We ran DFT-HSE06 on ordered In0.8Ga0.2P0.8As0.2 (Imm2) and found that its computed energy band gap is 1.32 eV.
When Co3Fe2Ge (P-3m1) is calculated with DFT-PBEsol, the transverse sound velocity v_t of the polycrystalline aggregate is 3.130 km/s and the Debye temperature derived from elastic moduli is 466.5 K.
We ran DFT (LDA) on a Zr dopant on a Ti site (Zr_Ti) in orthorhombic TiCaO3 (substituted fraction x = 1/8) (remark: doubtful: it includes the strain energy of another functional's geometry) and found that its substitution energy is -0.13 eV.
We ran DFT-r2SCAN on Zn2HgSSe2(010) (Imm2) (6.1 Å thick layer) and found that its CBM depth below vacuum is 4.08 eV.